Calculated properties

With rev-vdW-DF2, we obtain for CdHgO2 in P2_1/c (2 + 2 superlattice) a calculated bandgap of 0.25 eV.
Calculations on ZnSiSbAs in Pc (2 + 2 superlattice) with PBEsol yield a calculated bandgap of 0.53 eV.
With HSE06, we obtain for ScInTeSe in Pm (2 + 2 superlattice) a calculated bandgap of 0.86 eV.
Calculations on RbKNb2O6 in Amm2 (2 + 2 superlattice) with HSE06 yield a calculated bandgap of 3.77 eV.
Calculations on TiTcPdAl in F-43m with PBEsol+DMFT yield a calculated bandgap of 0.00 eV.
With PBEsol+DMFT, we obtain for TiFe2Al in P4/mmm a calculated bandgap of 0.00 eV.
Calculations on HfVNi2Ge2 in Pmm2 (1 + 1 superlattice) with PBEsol yield a calculated bandgap of 0.00 eV.
Calculations on IrRhSi2 in P2_1/m (1 + 1 superlattice) with PBEsol yield a calculated bandgap of 0.00 eV.
Calculations on CeAuGe in P63mc with r2SCAN yield a calculated bandgap of 0.00 eV.
Calculations on AgAuIn2 in Pmc2_1 (1 + 1 superlattice) with HSE12s+SOC yield a calculated bandgap of 0.00 eV.
Calculations on NaLiPbGeBr3Cl3 in R3 (1 + 1 superlattice) with PBEsol+D3(BJ) yield a calculated bandgap of 3.23 eV.
With PBEsol, we obtain for SrMgPH in P-6m2 a calculated bandgap of 1.40 eV.
With WC, we obtain for TiNbCu4Al2 in P4/mmm (1 + 1 superlattice) a calculated bandgap of 0.00 eV.
Calculations on Ga4AsPSb2 in C2/m (1 + 1 superlattice) with HSE06 yield a calculated bandgap of 0.00 eV.
With LDA, we obtain for orthorhombic HgO a calculated bandgap of 0.36 eV. In the lab, HgO (Pnma) shows a band gap of 2.21 eV (300 K).
With PBEsol, we obtain for LiCuSiS3 in P1 (2 + 2 superlattice) a calculated bandgap of 1.56 eV.